Computed values

crystal, space group, system, method, result
(001) Rb₄Zr₆SbTe₁₁ surface, Pm, another cut of the same face, r2SCAN, surface formation energy 0.43 J/m2
LiMgI₃, R3̄, -, r2SCAN+rVV10, magnetization M 0.00 μB per atom